Mn₃Ge (Pm3̄m); PBEsol; magnetic moment per atom: 1.3 μB per atom [experimental value: Mn3Ge (D0_22, I4/mmm): saturation moment per atom 0.23 μB (298 K, composition Mn3.4Ge)]
V2Sn3S8Se2 (P3m1), +1.5% biaxial strain in the (0001) plane; PBE+D3(BJ); magnetic moment per atom: 0.1 μB per atom
Fe₃Pd₂ (I4/mmm); PBEsol (remark: doubtful); magnetic moment per atom: 1.8 μB per atom
Mn₃Al (I4/mmm); PBEsol; magnetic moment per atom: 0.3 μB per atom